- MgHg₂CdTe₄ (I-42m, no. 121), substitutional Al impurity at the Mg site (AlMg), in the growth regime where the defect forms most readily: r2SCAN+rVV10 with HSE06 band edges energy of defect formation with the Fermi level at the gap centre -0.11 eV
- In4AsP3 (P-43m), S on P's site: HSE06 hybrid DFT (remark: further charges may be stable) ε(0/+1) − Ev 1.14 eV, Ec − ε(0/+1) 0.00 eV
- wurtz-stannite Cu₂MnSiS₄, (1 2 0) face, CuS-terminated, with MnS and S beneath: r2SCAN meta-GGA surface energy per unit area 0.34 J/m2
- Mg(NH₃)₂Cl₂ (C2/m, no. 12), substitutional O impurity at the Cl site (OCl): HSE06 hybrid DFT (remark: The perfect crystal gains by a distortion that a defect or a carrier set off in another calculation, so it is probably unstable at 0 K, and these numbers are for the undistorted form) ε(0/+1) − Ev 1.51 eV, Ec − ε(0/+1) 4.86 eV, ε(−1/0) − Ev 2.82 eV, Ec − ε(−1/0) 3.55 eV
- CaIn₂S₄ (Cccm, no. 66), In-on-S antisite defect (InS), position 8l, fractional coordinates 0.21, 0.93, 0, optimal growth conditions for incorporating the defect: r2SCAN with HSE06 band edges (remark: further charges may be stable) defect formation energy of the +3 charge state for EF at the valence band edge -1.75 eV, defect formation energy of the +2 charge state for EF at the valence band edge -0.49 eV, defect formation energy of the +1 charge state for EF at the valence band edge 0.63 eV, defect formation energy of the 0 charge state for EF at the valence band edge 2.70 eV, defect formation energy of the -1 charge state for EF at the valence band edge 5.20 eV, defect formation energy of the -2 charge state for EF at the valence band edge 8.40 eV
- Zn₂AlO₂N (Cmc2₁, no. 36), neutral Zn vacancy (VZn), Zn-rich regime: r2SCAN meta-GGA defect formation enthalpy ΔHf 5.08 eV
- YMg₂Ni₉ (R-3m, no. 166), neutral Y vacancy (VY), Y-rich regime: r2SCAN meta-GGA defect formation enthalpy ΔHf 4.64 eV
- V₆Ni₁₆Si₇ G-phase, (1 1 1) face, terminated by 3 V, with 3 Ni beneath: r2SCAN meta-GGA WF 4.46 eV
- Sm₂O₂(CN₂) (P-3m1, no. 164), native Sm interstitial (Smᵢ), in the growth regime where the defect forms most readily: r2SCAN with HSE06 band edges (remark: further charges may be stable) defect formation energy of the +3 charge state for EF at the valence band edge -3.52 eV, defect formation energy of the +2 charge state for EF at the valence band edge -0.80 eV, defect formation energy of the +1 charge state for EF at the valence band edge 1.93 eV, defect formation energy of the 0 charge state for EF at the valence band edge 5.60 eV, defect formation energy of the -1 charge state for EF at the valence band edge 9.80 eV, defect formation energy of the -2 charge state for EF at the valence band edge 14.25 eV
- Cu3TaTe4 (P-43m), Te vacancy: DD-RSH-CAM ε(0/+1) − Ev 0.35 eV, Ec − ε(0/+1) 1.50 eV, ε(−1/0) − Ev 1.69 eV, Ec − ε(−1/0) 0.16 eV
- Cu₆Hg₃As₄S₁₂ (R3, no. 146), substitutional Co impurity at the As site (CoAs), 9b (0.17, 0.12, 0.99): r2SCAN with HSE06 band edges number of unpaired electrons (q = 0) 4, number of unpaired electrons (q = -1) 3
- wurtzite-kesterite Cu₂ZnSiS₄, Cu-on-Zn antisite defect (CuZn): r2SCAN with HSE06 band edges (remark: further charges may be stable) number of unpaired electrons (q = 0) 1, number of unpaired electrons (q = -1) 0.00
- beta-Si₃N₄, Hf–Al complex (HfSi–AlSi): r2SCAN meta-GGA (remark: some electrons of Al_Si–Hf_Si(-3) may be the host's own; some electrons of Hf_Si(-2) may be the host's own) complex binding energy (isolated defects minus complex) for Al_Si⁻¹ + Hf_Si⁻² -> (Al_Si–Hf_Si)⁻³ -0.83 eV
- MgGeTeO₆ (P-31c, no. 163), Ge-on-Te antisite defect (GeTe), in equilibrium with the competing phases the host would decompose into: r2SCAN with HSE06 band edges (remark: further charges may be stable) energy of defect formation with the Fermi level at the gap centre 2.85 eV
- InGaZnO₄ (P2/m, no. 10), vacancy–Li complex (VZn–LiZn), ordered alloy phase: r2SCAN meta-GGA ε(−3/−2) − Ev 0.94 eV
- dolomite-type CaSn(BO₃)₂, O vacancy (VO): DD-RSH-CAM (remark: further charges may be stable) ε(0/+2) − Ev 4.79 eV, Ec − ε(0/+2) 3.19 eV